Computed values

r²SCAN predicts that Sc$_2$Ti (No. 12) has a nearest neighbours (Sc–Sc) of 3.02 Å, a nearest neighbours (Ti–Ti) of 3.04 Å and a nearest neighbours (Sc–Ti) of 3.05 Å.
r2SCAN+rVV10 gives C$_{14}$H$_{10}$Cl$_2$Fe$_2$O$_4$Si (No. 15) a nearest neighbours (H–C) of 1.08 Å, a nearest neighbours (C–O) of 1.15 Å, a nearest neighbours (Fe–C) of 1.73 Å and a nearest neighbours (Si–Cl) of 2.14 Å.
r²SCAN predicts that UIrSi (Pnma) has a nearest neighbours (Ir–Si) of 2.50 Å and a nearest neighbours (U–Ir) of 2.89 Å.
r2SCAN+rVV10 predicts that C$_{18}$H$_{12}$N$_6$O$_4$Zn (No. 5) has a nearest neighbours (C–H) of 1.08 Å, a nearest neighbours (C–O) of 1.24 Å, a nearest neighbours (C–N) of 1.31 Å, a nearest neighbours (C–C) of 1.38 Å and a nearest neighbours (Zn–O) of 1.92 Å.
r2SCAN+rVV10 predicts that C$_{15}$H$_{19}$NO$_4$ (No. 2) has a nearest neighbours (H–N) of 1.01 Å, a nearest neighbours (H–O) of 1.01 Å, a nearest neighbours (C–H) of 1.08 Å, a nearest neighbours (C–O) of 1.23 Å and a nearest neighbours (C–C) of 1.39 Å.
r²SCAN gives Zr$_2$MoSi$_2$ (No. 127) a nearest neighbours (Si–Si) of 2.42 Å, a nearest neighbours (Mo–Si) of 2.64 Å and a nearest neighbours (Zr–Si) of 2.67 Å.
r2SCAN+rVV10 gives C$_4$H$_7$I$_2$NS$_2$ (No. 9) a nearest neighbours (C–H) of 1.09 Å, a nearest neighbours (C–N) of 1.32 Å, a nearest neighbours (C–S) of 1.70 Å, a nearest neighbours (S–I) of 2.65 Å and a nearest neighbours (I–I) of 2.92 Å.
r²SCAN predicts that Nb (No. 66) has a nearest neighbours (Nb–Nb) of 2.83 Å.
r²SCAN predicts that K$_3$Nd(PO$_4$)$_2$ (No. 11) has a nearest neighbours (P–O) of 1.52 Å, a nearest neighbours (Nd–O) of 2.35 Å and a nearest neighbours (K–O) of 2.66 Å.
r²SCAN gives LaGaSn$_2$ (No. 123) a nearest neighbours (La–Ga) of 3.26 Å and a nearest neighbours (Sn–Sn) of 3.26 Å.
r²SCAN predicts that CaHfAsP (No. 160) has a nearest neighbours (Hf–P) of 2.66 Å, a nearest neighbours (Hf–As) of 2.73 Å and a nearest neighbours (Ca–P) of 2.89 Å.
r²SCAN predicts that Ta$_6$Mo$_5$Pt (No. 71) has a nearest neighbours (Ta–Mo) of 2.76 Å and a nearest neighbours (Ta–Pt) of 2.81 Å.
r2SCAN+rVV10 predicts that PbAc$_3$Te$_2$ (No. 71) has a nearest neighbours (Pb–Ac) of 3.33 Å and a nearest neighbours (Ac–Te) of 3.37 Å.
r²SCAN predicts that MgRuGe$_2$ (No. 63) has a nearest neighbours (Ru–Ge) of 2.54 Å and a nearest neighbours (Mg–Ru) of 2.69 Å.
r²SCAN predicts that HfNiRhCu (No. 47) has a nearest neighbours (Hf–Rh) of 2.65 Å and a nearest neighbours (Ni–Cu) of 2.65 Å.
r²SCAN predicts that Ir$_5$Al$_6$ (No. 71) has a nearest neighbours (Ir–Al) of 2.54 Å.
r²SCAN gives Sr$_2$(CN$_2$)Br$_2$ (No. 12) a nearest neighbours (C–N) of 1.23 Å, a nearest neighbours (Sr–N) of 2.64 Å and a nearest neighbours (Sr–Br) of 3.13 Å.
r²SCAN predicts that LiRhGeO$_4$ (No. 74) has a nearest neighbours (Ge–O) of 1.88 Å, a nearest neighbours (Li–O) of 1.97 Å and a nearest neighbours (Rh–O) of 2.04 Å.
r²SCAN gives CaPdSn (No. 62) a nearest neighbours (Pd–Sn) of 2.72 Å and a nearest neighbours (Ca–Pd) of 3.08 Å.
r²SCAN predicts that NaCeO(PO$_4$) (No. 15) has a nearest neighbours (P–O) of 1.54 Å, a nearest neighbours (Ce–O) of 2.10 Å and a nearest neighbours (Na–O) of 2.27 Å.
r²SCAN gives Ac$_5$Am (No. 65) a nearest neighbours (Ac–Ac) of 3.97 Å and a nearest neighbours (Ac–Am) of 3.97 Å.
r2SCAN+rVV10 gives orthorhombic Cs2ZnGeS4 (No. 70) a nearest neighbours (Ge–S) of 2.22 Å, a nearest neighbours (Zn–S) of 2.35 Å and a nearest neighbours (Cs–S) of 3.59 Å.
r²SCAN gives La$_2$Ag$_6$Zn (No. 164) a nearest neighbours (Ag–Zn) of 2.71 Å and a nearest neighbours (La–Ag) of 3.22 Å.
r²SCAN gives Mo$_2$Cr$_4$Al$_3$C$_3$ (No. 15) a nearest neighbours (Cr–C) of 1.97 Å, a nearest neighbours (Mo–C) of 2.09 Å and a nearest neighbours (Cr–Al) of 2.64 Å.